Simulation summary

Compound & System & Method & Remark & Result \\
\hline
molybdenum adatom on the silicon-terminated (101) face of MoSi$_2$ in the C11b structure & most stable bulk-truncated termination & RPBE & the same calculation in r2SCAN missed its lab check on pure metals' adatoms; a lower path may exist; this ideal face wouldn't be stable in equilibrium; may not be converged with the cell's size & E$_f$ + E$_m$, diffusion ⊥ [010], stoichiometric, 300 °C 3.49 eV \\
single W adatom on C11b WSi$_2$(110) with mixed Si/W termination & non-reconstructed surface & r2SCAN & this method missed its lab check on pure metals' adatoms; its lowest form is W on Si's site plus Si adatom; uses lower magnetic states in which it wasn't relaxed; this ideal face wouldn't be stable in equilibrium; may not be converged with the cell's size & sum of formation and migration energies for diffusion along [$\bar{1}$10], stoichiometric composition at 300 °C 4.20 eV; E$_f$ + E$_m$, diffusion ⊥ [$\bar{1}$10], stoichiometric, 300 °C 4.11 eV \\